Simulation summary

[rev-vdW-DF2//r2SCAN+rVV10] H-terminated Si(111) with one H per top-layer Si atom, etch step (*Si)2SiF2 → the surface without it + SiF2(g) (SiF2 leaving; once the site has reacted with 1 HF), 1.15 nm² supercell (remark: r2SCAN+rVV10 missed its lab check on barriers; no saddle was found): reaction barrier = 2.65 eV
[DFT-r2SCAN] amorphous InZnO_x (In/Zn = 1/3), O atom (of those within 4 Å) whose 1s level changes most at interstitial H (charge -1) (remark: such values missed their lab check; a learned potential made the glass; some sites include a lasting rearrangement of the glass; most sites probably have a lower form): mean absolute nuclear quadrupole coupling constant C_Q of oxygen-17 across 16 sites = 2.54 MHz, minimum magnitude of the ¹⁷O quadrupolar coupling constant C_Q over 16 sites = 0.63 MHz, maximum absolute nuclear quadrupole coupling constant C_Q of oxygen-17 among 16 sites = 4.85 MHz, ¹⁷O C_Q magnitude std. dev. (1σ, 16 sites) = 1.22 MHz, average absolute ¹⁷O quadrupole coupling constant C_Q for the 5 sites where O is bonded to 2 In and 2 Zn = 1.98 MHz, average absolute ¹⁷O quadrupole coupling constant C_Q for the 8 sites where O is bonded to 1 In and 3 Zn = 2.46 MHz
[LAK on r2SCAN geometries] amorphous InGaZnO₄ with a low mass density of 5.24 g cm⁻³, O atom (bonded to 2 In and 1 Ga; to 3 In and 1 Ga without the defect; 3.12 Å from the defect) at an O vacancy holding one H (charge +1; as H on metal; the missing O was bonded to 1 In, 2 Ga and 1 Zn; nearest metals Ga at 2.0 Å, Ga at 2.0 Å, Zn at 2.1 Å, In at 2.4 Å and Zn at 3.7 Å) (remark: such values missed their lab check; a learned potential made the glass; the structure isn't a minimum in HSE06): ¹⁷O quadrupolar coupling constant C_Q = 3.53 MHz
[DFT (LDA)] Hf₀.₅Zr₀.₅O₂ in the antipolar Pbca structure, dual-substituted on the cation sublattice with 12.5% La and 12.5% Ta, zero stress, one Hf₁₂Zr₁₂La₄Ta₄O₆₄ special quasirandom structure (SQS) (remark: not checked against measurements; the polar phase is strongly distorted): energy above the polar orthorhombic phase (Pca2_1) = -8.0 meV per formula unit
[DFT-PBEsol] MgO, diffusion of the Cl_O-V_O complex, path: the lowest for long-range travel, charge +3 (remark: an unconfirmed saddle; not checked against measurements): migration energy barrier = 2.05 eV
[ωB97X-D3(BJ)] gaseous C2F2, name: difluoroacetylene: energy of zero-point vibrations = 0.379 eV, lowest normal-mode frequency (harmonic) = 293 cm⁻¹, highest harmonic frequency = 2585 cm⁻¹
[DFT-HSE06] substitutional Al on the Ga site plus added F near the a-SiO₂/a-InGaZnO₄ heterointerface (interface model 2), in the amorphous InGaZnO₄, 2.3 Å away from interface 1 (remark: one site in one model; shallow levels aren't counted; the passivant doesn't stay bonded at the defect; includes a wider rearrangement of the stack; its depth differs with its charge): stable defect charge at EF − EV = 0, with EV that of a-InGaZnO₄ = 2 e, stable defect charge for the Fermi level at the bottom of the conduction band of amorphous InGaZnO₄ = -1 e
[ωB97M(2)//PBE0-D3(BJ)] gaseous CoCp2 (remark: a ground state's spin is unsure): energy of the quartet relative to the doublet = 133.3 kJ/mol
[CCSD(T)//ωB97X-D3(BJ)] gaseous NO3, name: the neutral radical of the nitrato ligand (remark: not checked against measurements): vertical ionization energy = 13.02 eV, adiabatic ionisation potential (AIP) for forming the cation as weakly bound fragments = 11.28 eV, vertical electron affinity = 3.65 eV, first VDE of the corresponding monoanion = 4.04 eV
[r2SCAN+rVV10] B1-phase Al₀.₇₅Sc₀.₂₅N with Ga occupying 16.7% of cation sites, zero stress, one Al₂₈Sc₁₂Ga₈N₄₈ special quasirandom structure (SQS): volume per cation site = 18.49 Å3
[ωB97M-V//ωB97X-D3(BJ)] gaseous LaO, name: lanthanum monoxide: energy of the optimised cation relative to the vertically ionised molecule = -0.14 eV
[LC-ωPBE-D3(BJ)/SMD//B3LYP-D4] the aqueous cleavage of the Ge-Ge bond of Ge(OH)3-GeH3 (a cluster model of germanium) by water, 3 further explicit waters, in pure water, an alternative to the lowest path found, direct path with no adduct (remark: this method missed its lab check; ωB97M-V's barriers for Ge and SiGe are far above those from measured etch rates): ΔG‡(25 °C, largest rise from reactants or any earlier minimum) = 168.7 kJ mol⁻¹
[DFT-r2SCAN] HfZrO4 (Pc), C on O's site next to a vacancy of O, polar orthorhombic phase, Hf and Zr in alternate (001) planes, charge +2, on the O site with 2 Hf at 2.04 to 2.14 Å and 1 Zr at 2.17 Å and the O site with 2 Zr at 2.03 to 2.16 Å and 1 Hf at 2.13 Å (remark: such values missed their lab check, which had only other elements; the frozen core may make Hf's shifts 10 to 20% too large): initial-state chemical shift of the hafnium 4f binding energy for one atom 1.8 Å from the centre of the defect, referenced to the perfect lattice = -0.19 eV, initial-state chemical shift of the hafnium 4f binding energy for one atom 2.7 Å from the centre of the defect, referenced to the perfect lattice = 0.02 eV
[ωB97M-V//ωB97X-D3(BJ)] gas-phase DI process e⁻ + AuCl(NH₃) → 2e⁻ + AuCl⁺ + NH₃ (remark: not checked against measurements): reaction threshold energy from thermochemistry at 0 K = 12.18 eV
[HSE06 on r2SCAN geometries] amorphous multicomponent oxide with In, Ga and Zn cations in a mole ratio of 2:1:1, O atom (bonded to 3 In and 1 Ga; 3.96 Å from the defect) at interstitial H (charge -1; as H on metal; nearest metals Ga at 1.6 Å, In at 2.1 Å, Ga at 2.9 Å, Ga at 3.3 Å and Ga at 3.7 Å) (remark: such values missed their lab check; a learned potential made the glass; usually not the lowest form at this charge; includes a lasting rearrangement of the glass; the sign means little, as η is near 1): ¹⁷O quadrupolar coupling constant C_Q = -1.90 MHz
[DFT-PBEsol] interstitial C at the coincidence interface of Si-terminated CoSi2(111) with β-Si3N4(0001), 1 solute per 0.49 nm², 4:1 surface unit cell match, twist angle 0°, Si₃N₄ strain -1.2% and -1.2% (remark: the same calculation in r2SCAN missed its lab check; an idealized interface, with no sites tried inside the Si3N4; the fracture surfaces are metastable; includes a transfer of charge that parted faces wouldn't have): effect of solute on work of separation, per solute atom, Rice-Wang (positive = cohesion-enhancing, negative = embrittling), Si₃N₄-side fracture surface carrying the solute = -0.27 eV